Computed values

CaHfNa₂S₄ in P2/m, #10
functional: r2SCAN
energy separation ΔE to the next valence band: 0.17 eV

Cr₂MnO₈Pb in C2/m, #12
functional: r2SCAN+U
net magnetic moment μ: 0.00 Bohr magnetons per atom

AgSnVO5 in C2/c
functional: r2SCAN
Bader partial charge averaged over Ag sites: 0.74 e
Bader partial charge averaged over Sn sites: 2.65 e
Bader partial charge averaged over V sites: 2.29 e
Bader partial charge averaged over O sites: -1.14 e

BiCu₂O₆V in P1̄, #2
functional: r2SCAN
hole mass 7° off the a-axis: 2.6 mₑ
hole mass 8° off [011̄]: 3.0 mₑ
hole mass 19° off [111]: 24 mₑ